Calculated properties

formula  system  theory  remark  result
PCl3 on a clean germanium (100) surface, p(2×2) reconstruction with asymmetric (buckled) dimers  molecular adsorption, coverage 0.78 nm⁻²  r²SCAN+rVV10  at best metastable, as a reacted form is lower in r2SCAN+rVV10  net Bader charge on the adsorbate -0.01 e; vacuum level shift on adsorption -0.38 eV
a-InGaZnO4 (low density, 4.75 g/cc)  Zn atom (bonded to 4 O; 2.80 Å from the defect) at an O vacancy (charge +2; the missing O was bonded to 2 In and 1 Ga; nearest metals Ga at 2.0 Å, In at 2.4 Å, Zn at 2.8 Å, Ga at 2.8 Å and In at 2.8 Å)  r2SCAN  not checked against measurements; a learned potential made the glass; includes a lasting rearrangement of the glass; without the cell's charged background, about 0.2 eV higher per unit of positive charge; with the core hole its sign may differ  initial-state Zn 1s binding-energy shift (relative to its element's mean in the defect-free film) 0.18 eV; initial-state Zn 1s binding-energy shift (relative to the same atom without the defect) 0.82 eV